First-principles data

Compound & Symmetry & Functional & Computed E$_{g}$^dir [eV] \\
\hline
KNaTe & P63/mmc & HSE & 2.45 \\
LiMnO2 & P21/c & HSE & 3.15 \\